* Co$_{6}$ZrSiGe$_{5}$ (P6mm, hexagonal), -1.5% biaxial strain parallel to (0001): GGA-PBEsol cell volume per atom 12.3 Å^3/atom